Compound & Space group & System & Theory & Remark & Result \\
\hline
WSTe & F-43m, No. 216 & - & GGA-PBEsol & - & density of states N(E) averaged over approximately EF ± 0.4 eV 0.631 states/eV per atom \\
Au3AsSe4 & I-42m, No. 121 & - & LDA & - & density of states N(E) averaged over approximately EF ± 0.4 eV 0.491 states/eV per atom \\
Mo3SnS7Te & P3m1, No. 156 & under uniaxial strain of +0.5% in the [1-100] direction & HSE06+D3(BJ) & - & density of states N(E) averaged over approximately EF ± 0.4 eV 0.056 states/eV per atom; strain energy 0.287 meV atom⁻¹; applied uniaxial stress (σ > 0 for tension) 1.008 GPa \\
Cu3ZnO4 & P-43m, No. 215 & - & MS-B86bl & - & density of states N(E) averaged over approximately EF ± 0.4 eV 0.945 states/eV per atom \\
Ca3W2N6 & I4/mmm, No. 139 & - & r²SCAN & - & density of states N(E) averaged over approximately EF ± 0.4 eV 0.078 states/eV per atom \\
V4MnOs5 & Amm2, No. 38 & - & GGA-PBEsol & - & density of states N(E) averaged over approximately EF ± 0.4 eV 0.901 states/eV per atom; G_VRH 135.6 GPa; aggregate Young's modulus Y (VRH) 355.1 GPa; highest Γ-point phonon frequency of the simulation cell 309.3 cm^-1; ΔE_mix vs. I4/mmm V2Mn3 and I4/mmm V2Os3 -20.98 meV atom⁻¹; Poisson's ratio from the Hill-averaged bulk and shear moduli 0.310 \\
Y10PN & P2/m & +1% biaxial strain in the (001) plane & GGA-PBEsol & - & density of states N(E) averaged over approximately EF ± 0.4 eV 1.234 states/eV per atom; strain energy 2.069 meV atom⁻¹; average in-plane stress (tensile positive) 1.153 GPa \\
BaTeS2 & P4mm, No. 99 & - & GGA-PBEsol & - & density of states N(E) averaged over approximately EF ± 0.4 eV 0.174 states/eV per atom; highest Γ-point phonon frequency of the simulation cell 257.8 cm^-1 \\
Ca2Co2AgAuGe4 & C222, No. 21 & - & r²SCAN & not the ground state & density of states N(E) averaged over approximately EF ± 0.4 eV 0.425 states/eV per atom; spin polarization P close to the Fermi level -15.13 %; maximum atom-resolved spin moment 1.707 μB \\
Zr4V3CrGe4 & C2/m, No. 12 & - & HISS & - & density of states N(E) averaged over approximately EF ± 0.4 eV 0.298 states/eV per atom \\
In3Al2GaP6 & C2/m, No. 12 & - & WC & - & density of states N(E) averaged over approximately EF ± 0.4 eV 0.455 states/eV per atom \\
CaMgAu2 & P4/mmm, No. 123 & - & GGA-PBEsol & doubtful: it relaxed to a cell whose proportions differ from the given one's by over 8% & density of states N(E) averaged over approximately EF ± 0.4 eV 0.389 states/eV per atom \\
Nb3S2 & I4/mmm & - & r2SCAN+D3(BJ) & - & density of states N(E) averaged over approximately EF ± 0.4 eV 0.522 states/eV per atom \\
Te & Fmmm, No. 69 & - & vdW-DF & - & density of states N(E) averaged over approximately EF ± 0.4 eV 0.787 states/eV per atom \\
Sc6Bi2SbS3 & C2/m, No. 12 & under uniaxial strain of +1.6% in the [010] direction & r2SCAN+D3(BJ)-ATM+SOC & - & density of states N(E) averaged over approximately EF ± 0.4 eV 0.484 states/eV per atom; strain energy 1.855 meV atom⁻¹; applied uniaxial stress (σ > 0 for tension) 1.688 GPa \\
TaNbMn & Ima2, No. 46 & - & LDA & - & density of states N(E) averaged over approximately EF ± 0.4 eV 1.158 states/eV per atom \\